Within r²SCAN, an O atom (bonded to 1 In and 2 Ga; 2.74 Å from the defect) at an O vacancy holding one H (charge +1; as H on metal; the missing O was bonded to 2 Ga and 1 Zn; nearest metals Ga at 1.8 Å, Zn at 2.0 Å, Ga at 2.7 Å, Zn at 3.1 Å and Zn at 3.6 Å) in underdense amorphous InGaZnO4 of density 5.24 g/cm³ (remark: not checked against measurements; a learned potential made the glass; without the cell's charged background, about 0.2 eV higher per unit of positive charge; with the core hole its sign may differ) is found to have an initial-state O 1s core-level shift (CLS) from the mean O binding energy in the defect-free film of 0.04 eV and an initial-state O 1s core-level binding energy shift relative to the same atom in the defect-free structure of 0.05 eV.